Calculated properties

Compound, Space group, Case, Method, Remark, Result
"wurtzite ZnO doped with Hf (2.08% of cation sites), charge-compensated by cation vacancies (2.08% of cation sites)", -, "0 GPa, one Zn₄₆HfO₄₈ quasirandom supercell, spatially uniform +P to −P switching through P6_3/mmc", r²SCAN+rVV10, -, mean travel of the anions relative to the cations 1.180 Å; effective charge of an anion over its travel -1.99 e
Mo3Si, Pm-3n, "Fe migration by the vacancy mechanism, on Mo's site, paired with a vacancy of Mo", PBEsol on r²SCAN geometries, the same calculation in r2SCAN missed its lab check; an upper bound, activation energy of diffusion at a fixed vacancy concentration 2.12 eV
amorphous In-Ga oxide (In:Ga = 1:2), -, "O atom (bonded to 3 In and 1 Ga at 2.12 to 2.20 Å), defect-free, quenched sample 5", r²SCAN with semicore states, such values missed their lab check; a learned potential made the glass, quadrupole coupling C_Q of ¹⁷O 2.25 MHz
amorphous indium gallium oxide with an atomic In:Ga ratio of 1:1, -, "O atom (bonded to 1 In and 2 Ga; 2.82 Å from the defect) at an O vacancy holding one H (charge -1; as H on metal; the missing O was bonded to 1 In and 3 Ga; nearest metals In at 1.5 Å, Ga at 1.7 Å, Ga at 2.1 Å, Ga at 2.7 Å and Ga at 3.0 Å)", LAK on r²SCAN geometries, "such values missed their lab check; a learned potential made the glass; metals trap two of the electrons, and in HSE06 such forms are almost never as stable as charge +1; includes a lasting rearrangement of the glass", quadrupole coupling C_Q of ¹⁷O 5.87 MHz
the aqueous cleavage of the Si-O bond of Si(OH)3-OC2H5 (a cluster model of deposited SiO2) by H3PO4, -, "3 further explicit waters, etchant at 1 mol/L, associative path", ωB97M-V/SMD//B3LYP-D4, this method missed its lab check, electronic energy of the reactant complex relative to the separated reactants -57.6 kJ/mol; electronic energy of the first transition state relative to the separated reactants (Si-O forms and H transfer) -4.2 kJ/mol; electronic energy of the intermediate relative to the separated reactants (adduct) -32.0 kJ/mol; electronic energy of the second transition state relative to the separated reactants (Si-O breaks) -18.3 kJ/mol; electronic energy of the product complex relative to the separated reactants -62.6 kJ/mol
monoclinic HfO2, P21/c, "F on O's site next to Lu on Hf's site, in its lowest form at each charge", r²SCAN, one charge would lose its carrier to a band; not checked against measurements, transition level above valence band (0/-1) 4.80 eV; pressure coefficient of the transition level's height above the valence band (0/-1) 19 meV/GPa; pressure coefficient of the transition level's depth below the conduction band (0/-1) -14 meV/GPa
gas-phase ion-pair formation e⁻ + InMe2(iPr-amd) → InMe(iPr-amd)⁺ + CH3⁻ + e⁻, -, "iPr-amd: N,N'-diisopropylacetamidinato", ωB97M-V//ωB97X-D3(BJ), not checked against measurements, thermochemical threshold energy at 0 K 8.04 eV
amorphous In-Ga-Zn-O (In:Ga:Zn = 3:1:1), -, "O atom (neighbours Ga at 1.80 Å (which has 4 O), In at 2.04 Å (5 O), In at 2.32 Å (6 O); 3.34 Å from the defect) at an O vacancy holding one H (charge -1; as H on metal; the missing O was bonded to 2 In and 2 Zn; nearest metals Zn at 1.7 Å, In at 2.2 Å, Zn at 2.3 Å, In at 2.6 Å and Zn at 3.7 Å)", HSE06 on r²SCAN geometries, "such values missed their lab check; a learned potential made the glass; it may ionize in a larger cell; metals trap two of the electrons, and in HSE06 such forms are almost never as stable as charge +1", quadrupole coupling C_Q of ¹⁷O -4.65 MHz; field-gradient asymmetry η 0.71
diniobium nitride (Nb₂N), P3̄1m, Sbᵢ migration, PBEsol on r²SCAN geometries, "not checked against measurements; a lower, disordered structure isn't counted", "migration barrier (within the (001) plane) 0.66 eV; migration barrier (in all three dimensions) 2.08 eV; solution energy at the highest saddle (against bulk Sb) 8.79 eV; energy of the true interstitial above the lowest form, where it takes a host atom's site 0.17 eV; migration barrier as a true interstitial, never resting on a host atom's site 0.49 eV"
H interstitial in 5:1:3 (In:Ga:Zn) amorphous In-Ga-Zn oxide, -, "168-atom supercell, sample 2", HSE06 (relaxed in HSE06) + transition-state theory with r²SCAN prefactors, "a learned potential made the glass; the activation energy is too high, to judge by measurements", "log10 of the defect's diffusivity in cm²/s (charge +1, at 100 °C) -21.6"
diamond cubic silicon, -, "carbon at a substitutional site next to cobalt in an interstitial position, spin magnetic moments of 2 and 1 μB in charge states +1 and 0, respectively", HSE06, the pair isn't bound at some charges; such energies were too low in their lab check, vertical emission energy if radiative (electron capture at charge +1) 0.22 eV; vertical photoionization energy (electron release from charge 0) 0.89 eV; vertical emission energy if radiative (hole capture at charge 0) 0.25 eV; vertical photoionization energy (hole release from charge +1) 0.92 eV
gas-phase ion-pair formation e⁻ + TeH(hmds) → Te(hmds)⁺ + H⁻ + e⁻, -, hmds: bis(trimethylsilyl)amido, r²SCAN-D4//ωB97X-D3(BJ), not checked against measurements, thermochemical threshold energy at 0 K 8.86 eV